At the N12 level, the neutral copper interstitial in monoclinic Mg4CdZnSe6 in P2/m (48-atom supercell, referenced to the pure elements) (remark: doubtful: it includes the strain energy of another functional's geometry) shows a formation energy of 0.41 eV.
According to AM05, the neutral magnesium vacancy (next to 4 Ga and 5 Mg) in triclinic BaMg3Ga2 in P-1 (36-atom supercell, referenced to the pure elements) (remark: doubtful: it includes the strain energy of another functional's geometry) has a formation energy of 1.49 eV.
According to DFT-HSE06, the neutral platinum vacancy (site 1 of 4) in tetragonal Ti2Pt9Ge in P4/mmm (24-atom supercell, referenced to the pure elements) (remark: doubtful: it includes the strain energy of another functional's geometry) has a formation energy of 1.12 eV.
At the DFT-r2SCAN level, the neutral cobalt vacancy in tetragonal Y3CoNi2 in P4/mmm (24-atom supercell, referenced to the pure elements) (remark: doubtful: it includes the strain energy of another functional's geometry) shows a formation energy of 0.59 eV.
At the DFT-HSE06 level, a neutral Pd-on-Au antisite in PtPd3Au2 in P4/mmm (24-atom cell, from the pure elements) (remark: doubtful: it includes the strain energy of another functional's geometry) shows a formation energy of 0.11 eV.
According to r²SCAN+D4, the neutral copper interstitial in orthorhombic Cs2AgAs in Cmcm (32-atom supercell, referenced to the pure elements) (remark: doubtful) has a formation energy of 1.98 eV.
At the PET-OMat-S (machine-learned potential) level, the neutral scandium vacancy in cubic ScTaRuIr in F-43m (32-atom supercell, referenced to the pure elements) shows a formation energy of 2.18 eV.
At the DFT-r2SCAN level, the neutral manganese vacancy (site 1 of 2) in triclinic YMnGeO5 in P-1 (32-atom supercell, referenced to the pure elements) shows a formation energy of 6.66 eV.
At the SCAN level, the neutral sulfur vacancy (site 1 of 2) in orthorhombic Pb3SnS2Se2 in Pmm2 (32-atom supercell, referenced to the pure elements) (remark: doubtful: it includes the strain energy of another functional's geometry) shows a formation energy of 2.15 eV.
According to DFT-PBEsol, a neutral silver self-interstitial in monoclinic La2YAg in C2/m (32-atom supercell, referenced to the pure elements) has a formation energy of 0.22 eV.
At the MS-PBEl level, the neutral tellurium vacancy (site 2 of 2) in rhombohedral Y8SiBi3Te4 in R-3m (32-atom supercell, referenced to the pure elements) (remark: doubtful: it includes the strain energy of another functional's geometry) shows a formation energy of 3.67 eV.
At the r²SCAN+rVV10 level, the neutral barium vacancy in trigonal Ba2Sr7 in P-3m1 (Ba-rich limit, 36-atom supercell) (remark: doubtful: it includes the strain energy of another functional's geometry) shows a formation energy of 1.01 eV.
According to DFT-PBEsol, the neutral germanium vacancy (site 4 of 5) in hexagonal SnGe5 in P6_3mc (Ge-rich limit, 48-atom supercell) (remark: doubtful) has a formation energy of 1.10 eV.
At the DFT-HSE06 level, the neutral carbon vacancy (next to 2 Hf and 4 Ti) in orthorhombic Hf3Ti2C2N3 in Imm2 (50-atom supercell, referenced to the pure elements) (remark: doubtful: it includes the strain energy of another functional's geometry) shows a formation energy of 1.13 eV.
According to MS-B86bl, the neutral iron vacancy (13-fold site) in trigonal Fe6SiGe2 in P31m (27-atom supercell, referenced to the pure elements) (remark: doubtful: it includes the strain energy of another functional's geometry) has a formation energy of 1.26 eV.
According to optB88-vdW, a neutral B interstitial in SrCo2N2 in I4/mcm (30-atom cell, from the pure elements) (remark: doubtful: it includes the strain energy of another functional's geometry) has a formation energy of 0.86 eV.